Simulation summary

Al8P6AsSb [Amm2]; r²SCAN; a-axis length: 7.908 angstrom; cell parameter along the b axis: 7.908 angstrom; lattice parameter c: 11.17 angstrom
ordered Mg₀.₁₂₅Zn₀.₈₇₅S₀.₈₇₅Se₀.₁₂₅ [P3m1, #156]; vdW-DF3-opt1; theoretical largest eigenvalue gap in the neighborhood of the Fermi level: 1.490 eV; theoretical highest occupied to lowest unoccupied eigenvalue gap: 1.490 eV
Mg2Sc3Cu [P4/mmm], Pb substituting for Mg, 1 in 8; r²SCAN (remark: doubtful); substitution energy E_sub: -1.26 eV
KBaSb(112̄0) surface [P6₃/mmc, #194], thickness t = 8.9 Å; GGA-PBEsol; theoretical band-gap energy: 0.16 eV